{"formula": "Sr2Sn2Bi", "case": "film, in (110) orientation,, ~9 Å thick, indexed on the ordered crystal's axes, outermost Sn replaced by In", "xc": "HSE", "computed energy gap [eV]": 0.00}
{"formula": "V2Te3", "case": "Bi_Te defect (site 1 of 3) in a sheet, 8.33% Bi-doped", "xc": "HSE", "mean density of states in a window of roughly ±0.4 eV centred on EF [states/eV per atom]": 0.255}
{"formula": "NaBa2Sr2Ta3O12", "sg": "Fmmm, #69", "xc": "MACE-MPA-0 (machine-learned potential)", "highest phonon frequency at q = 0 for the cell used in the calculation [cm-1]": 793.8}
{"formula": "K4Na2AsBi", "sg": "P-6m2, #187", "case": "Sn_Bi defect, sublattice concentration 1/4", "xc": "mBEEF", "highest spin moment of any atom [μB]": 0.323}
{"formula": "Ti4RhPd", "sg": "P4/mmm, #123", "case": "V_Rh^{0} defect, calculated in a cell of 54 atoms", "xc": "rev-vdW-DF2", "mean density of states in a window of roughly ±0.4 eV centred on EF [states/eV per atom]": 0.773}
{"formula": "Au3SbBi2", "case": "film, in (100) orientation,, film thickness ca. 14 Å, Miller–Bravais indices {11-20} in the hexagonal parent, Pb substitution at the outermost Bi positions", "xc": "HISS", "remark": "doubtful: this k-mesh is coarse for a metal", "E_vac − EF [eV]": 4.03}
{"formula": "InAl2NAs2", "sg": "P3m1, #156", "xc": "PET-OMat-S (machine-learned potential)", "GH [GPa]": 38.88, "Young's modulus E in the Hill approximation [GPa]": 99.50, "elastic stiffness coefficient c11 [GPa]": 135.1, "elastic stiffness coefficient c12 [GPa]": 46.80, "elastic stiffness coefficient c13 [GPa]": 38.51, "elastic stiffness coefficient c33 [GPa]": 159.7}
{"formula": "Ag3Al5", "sg": "P2/m, #10", "case": "Al_Ag^{0} defect (next to 5 Ag and 7 Al), Ag-rich case, periodic cell with 32 atoms", "xc": "optB88-vdW", "remark": "doubtful: it includes the strain energy of another functional's geometry", "ΔEf [eV]": 0.27}
{"formula": "Cu3PSe4", "sg": "Pmn21, #31", "case": "Pt_Cu defect (site 2 of 2), sublattice concentration 1/12", "xc": "r²SCAN", "unit cell dimension a [Å]": 7.646, "cell length b [Å]": 6.723, "c lattice constant [Å]": 6.382, "ΔV_atom/V_atom [%]": 0.508}
{"formula": "TaWS3Se", "sg": "Pm, #6", "xc": "rVV10", "mean atomic volume [Å^3/atom]": 19.9}
{"formula": "(110) TiCo2Si surface", "sg": "Fm-3m, #225", "case": "4.0-Å-thick slab", "xc": "PBEsol+SOC", "remark": "doubtful", "net magnetic moment μ [μB/atom]": 0.00}
{"formula": "(100) Zr2PtGa2 surface", "sg": "P4/mbm, #127", "case": "9.7-Å-thick slab", "xc": "r²SCAN", "mean distance to the closest neighbouring atom [Å]": 2.632, "extent of the slab's atomic coordinates along the surface normal [Å]": 8.713, "smallest interatomic separation [Å]": 2.498}
{"formula": "(100) ordered Cd0.2Zn0.8Te surface", "sg": "I-4, #82", "case": "14.6-Å-thick slab", "xc": "GGA-PBEsol", "electron affinity (EA) [eV]": 4.02}
{"formula": "Ba2ThAg2Se5", "sg": "C2/m", "case": "(100) surface, 12.7 Å film", "xc": "HSE", "mean distance to the closest neighbouring atom [Å]": 2.765, "extent of the slab's atomic coordinates along the surface normal [Å]": 10.71, "smallest interatomic separation [Å]": 2.605}
{"formula": "MgZn3Se4", "sg": "P-43m", "case": "Sb substituting for Se, 1 in 16", "xc": "HSE", "computed maximum bandgap in the neighbourhood of the Fermi energy [eV]": 1.829, "computed gap between the highest occupied and lowest unoccupied levels [eV]": 0.000}
{"formula": "FeAl6", "sg": "Cmcm, #63", "case": "Ge_Al defect (site 2 of 3), sublattice concentration 1/24", "xc": "HSE", "mean density of states in a window of roughly ±0.4 eV centred on EF [states/eV per atom]": 0.247}